Calculated properties

Compound  Symmetry  Theory  Average volume per atom [Å³/atom]
Na2MoOF5  I4mm  r2SCAN  15.5